compound  symmetry  case  functional  remark  relaxed cleavage energy (sum over both faces) [J m-2]
Cu  Fm-3m  cleavage through a sheet of Ag on Cu sites in the (100) plane, 3.92 Ag per nm² or 1 per 4 primitive cells of the plane, neutral cell, cut between atomic planes 1.79 Å apart  r²SCAN  not checked against measurements  3.05